Simulation summary

Calculations on a tetragonal ZrTiN2(110) slab (P4/mmm) (6.6 Å slab) with DFT (PBEsol) yield a work function of 2.49 eV.
With PW91, we obtain for a thin (001)-oriented layer of nickel monosilicide (roughly 8 Å in thickness, outermost Ni sites occupied by Pt) a work function of 4.74 eV.
With revPBE, we obtain for a free-standing 2D crystal of Hf3TaTeSe7 (remark: doubtful) a work function of 4.81 eV.
Calculations on a free-standing 2D crystal of monoclinic SnGeBi4Se8 (Cm) (2-layer slab) with rev-vdW-DF2 (remark: doubtful) yield a work function of 5.83 eV.
Calculations on a tetragonal TiVO4(100) slab (P-421m) (6.8 Å slab) with r2SCAN meta-GGA yield a work function of 5.55 eV.
With DFT (PBEsol), we obtain for the (010) surface of HfZrIn2 (P21/m) (8.2 Å film) a work function of 4.12 eV.
Calculations on a hexagonal Laves phase TiFe2(10-10) slab (7.9 Å slab) with DFT-LDA yield a work function of 4.34 eV.
Calculations on an orthorhombic molybdenum tetraboride(110) slab (Immm) (10.2 Å slab) with rev-vdW-DF2 yield a work function of 5.26 eV.
With r2SCAN meta-GGA, we obtain for a NiAs-type nickel(II) sulfide(11-20) slab (3.4 Å slab) a work function of 5.06 eV.
With r2SCAN meta-GGA, we obtain for the (110) surface of Ru2PtNi (P4mm) (3.8 Å film) a work function of 5.17 eV.
Calculations on the (10-10) surface of LiAg (P63/mmc) (12.7 Å film) with DFT (PBEsol) yield a work function of 3.42 eV.
With r2SCAN meta-GGA, we obtain for the (001) surface of NaHg (Cmcm) (10.7 Å film) a work function of 2.74 eV.
With PBEsol+D3(BJ), we obtain for the (11-20) surface of Si2CGe (R3m) (7.1 Å film) a work function of 4.70 eV.
With DFT (PBE), we obtain for Cl_Se (next to 1 Hf and 2 Ta) in a sheet of HfTaSe4 (doped with 4.17% chlorine) a work function of 5.05 eV.
With DFT (PBE), we obtain for a trigonal W2Ag(11-20) slab (P-3m1) (11.6 Å slab) a work function of 4.91 eV.
Calculations on a B2 cobalt aluminide(110) slab (12.1 Å slab) with r2SCAN meta-GGA yield a work function of 4.91 eV.